First-principles data

W at the Σ5 (310)[001] symmetric tilt grain boundary in fcc Ir, one solute atom per 0.94 nm² by r2SCAN meta-GGA (remark: not checked against measurements) → free surface segregation energy E<sub>seg</sub> (bulk Ir substitutional reference, most stable site on either fracture surface, exothermic negative) -0.31 eV
P at the coincidence interface of Ir(111) with N-terminated TiN(111), one solute atom per 1.02 nm², matched at 16:13 surface cells, rotated by 13.9°, TiN strained by 0.8% and 0.8% by r2SCAN meta-GGA (remark: not checked against measurements; an idealized interface, with no sites tried inside the TiN) → free-surface segregation energy, solute on the TiN fracture surface, referenced to a substitutional site in bulk iridium (negative if bound) -2.67 eV